formula; case; method; a_iso(¹⁴N) [MHz]; ¹⁴N anisotropic hyperfine constant b (A∥ = a + 2b) [MHz]; ¹⁴N nuclear quadrupole coupling constant [MHz]; N↑ − N↓ in the atom's Voronoi cell [electrons]
β-silicon nitride; Cr at the Si position, charge 0, spin 1, about Cs symmetry, nucleus: N with 2 Si at 1.71 to 1.72 Å and 1 Cr at 1.84 Å, 1.84 Å from the atom with the most spin, mean of 2 alike; PBEsol on HSE06 geometries; -3.61; 1.04; -1.45; 0.047